First-principles data

compound; symmetry; case; theory; remark; result
amorphous phase of In-Ga-Zn-O with 2:1:3 cation stoichiometry; -; "Ga atom (neighbours O at 1.86, 1.90, 1.92, 2.03 and 2.05 Å; nearest metal Zn at 2.70 Å; 3.94 Å from the defect) at interstitial H (charge +1; as a hydroxyl; nearest metals Zn at 2.5 Å, In at 2.7 Å, In at 2.7 Å, In at 2.7 Å and Zn at 2.9 Å)"; LAK on r²SCAN geometries; "such values missed their lab check; a learned potential made the glass; includes a lasting rearrangement of the glass"; "quadrupole interaction constant C_Q of the ⁷¹Ga nucleus -26.4 MHz; asymmetry parameter of the nuclear quadrupole interaction 0.45"
hydroxylated monoclinic HfO2 (-111) facet with 2.3 terminal OH and 2.3 μ-OH groups per nm²; -; "surface Hf atom (bonded to 6 O, and to O of the adsorbate; 1.6 Å below the adsorbate-free surface's top heavy atom) beside the adsorbed product of the step O-H* + O-Hf(OH)3* → (O)2Hf(OH)2* + H2O (earlier: HfCl4 binds at O-H and loses Cl as HCl, then H2O replaces the grafted group's Cl with OH, releasing HCl (three times)), coverage 0.76 per nm²"; HSE06 ΔSCF on r²SCAN+rVV10 geometries; "its lab check passed, but had no case like this; its calibration, in a metal, may not carry over; the product may have lower forms; less sure for a transition metal in a compound"; Hf 4f7/2 XPS peak position on a binding-energy scale zeroed at the adsorbate-free surface's vacuum level and calibrated with one measured line 21.64 eV
cubic aluminum; Fm-3m, no. 225; niobium on a lattice site; r²SCAN; the same calculation in PBEsol missed its lab check; principal value of the isotropic elastic dipole tensor, P (positive = expansive) 1.3 eV
cubic yttrium oxide; Ia-3, no. 206; nitrogen atom occupying an oxygen lattice site adjacent to a germanium atom occupying an yttrium lattice site, charge 0, C1 symmetry; r²SCAN; the defect has a further local mode, which wasn't calculated; "nitrogen–germanium bond distance in the defect center 1.828 Å; total spin moment m_spin 0 μ_B"
Sn_3 supported on hydroxylated α-Al2O3 (0001) with 15.3 bridging OH/nm²; -; lowest form found, unreacted with the surface; PBEsol; the same calculation in r2SCAN+rVV10 missed its lab check; "binding energy per atom relative to isolated adatoms (positive = bound) 1.07 eV; E_(N−1) + E1 − EN (adsorbed clusters and isolated adatom) 1.33 eV"
vitreous TiO2; -; one He atom, at one cell's lowest site, centred 2.58 Å from the nearest atom of the undisturbed glass, closest contact He to O 2.62 Å; PBE0-D3(BJ) on r²SCAN+rVV10 geometries; "not checked against measurements; a learned potential made the glass"; solution energy (relative to the free gas, negative if bound) 0.02 eV
Si(100)-(2×1), with one Cl on each dimer atom; -; "surface Si atom (bonded to 2 Si, and to N of the adsorbate; 3.4 Å below the adsorbate-free surface's top heavy atom) beside reacted NF3 (split into N (on Si) and 3 × F (on Si)), coverage 0.85 per nm²"; r²SCAN+rVV10; other products may be lower; "d_min(Si–Si) 2.30 Å; Si-Si bond length (max) 2.34 Å; d(Si–N_ads) 1.61 Å"
amorphous phase of In-Ga-Zn-O with 1:3:6 cation stoichiometry; -; "Zn atom (bonded to 4 O; 3.62 Å from the defect) at an O vacancy (charge 0; the missing O was bonded to 1 In and 2 Zn; nearest metals Zn at 1.6 Å, Zn at 1.7 Å, In at 1.9 Å, Zn at 3.0 Å and Zn at 3.0 Å)"; r²SCAN; "such values missed their lab check; a learned potential made the glass"; "electric quadrupole interaction constant C_Q(⁶⁷Zn) 24.7 MHz; asymmetry parameter of the nuclear quadrupole interaction 0.57"
cyclo-[CH(SiH)CHCHCHCH] on Si-terminated NiSi2(111); -; -; rev-vdW-DF2; this method missed its lab check; formation energy taking SiH4(g), CH4(g) and H2(g) as reference states 4.82 eV
rutile TiO2 with 2 Ti replaced by Al and 1 oxygen vacancy in a supercell of 8 formula units; -; lowest arrangement found, (101) film clamped to the lattice of MoO2, space group P1, the ideal rutile cell's axes; LDA; not checked against measurements; "unit cell parameter a 4.572 Å; cell length b 4.815 Å; c 2.886 Å; cell volume divided by the number of formula units 31.69 Å^3; largest departure of a unit-cell angle from 90° 3.0 degrees"
2H-aluminum nitride; -; aluminum vacancy adjacent to an oxygen atom occupying a nitrogen lattice site, charge -1, spin 1/2, about C1 symmetry, nucleus: Al with 4 N at 1.87 to 1.89 Å, 1.88 Å from the atom with the most spin; r²SCAN on HSE06 geometries; the isotropic part lacks core polarization; "a_iso(²⁷Al) -24.8 MHz; ²⁷Al anisotropic hyperfine constant b (A∥ = a + 2b) 1.14 MHz"
aqueous Ge-H bond hydrolysis in GeH(GeH3)2-H (a Ge model cluster); -; no further explicit waters, etchant at 1 mol/L, direct path with no adduct; ωB97M-V/SMD//B3LYP-D4; "this method missed its lab check; ωB97M-V's barriers for Ge and SiGe are far above those from measured etch rates"; "maximum Gibbs energy rise from the reactants or any minimum to a later transition state at 25 °C 212.4 kJ mol⁻¹; log10 of the Eyring rate constant per bond (s⁻¹) in pure water at 25 °C -24.4"